Calculated properties

Formula & Symmetry & Theory & Shear modulus [GPa] & Young's modulus [GPa] & Poisson ratio & Density [g/cm³] & Hydrostatic bulk modulus [GPa] & Universal anisotropy index \\
\hline
Cs2HgPdCl6 & I4/mmm & r2SCAN+rVV10 & 11.6 & 29.6 & 0.28 & 4.51 & 22.4 & 1.1 \\